Simulation summary

crystal & system & functional & remark & average initial-state O 1s binding energy shift of the 3 atoms bonded to 1 In and 3 Zn, relative to the average over all O atoms [eV] \\
\hline
amorphous InGaZnO4 of low density (5.53 g/cm³) & 96 O atoms, defect-free, quenched sample 7 & r²SCAN & not checked against measurements; a learned potential made the glass & 0.12 \\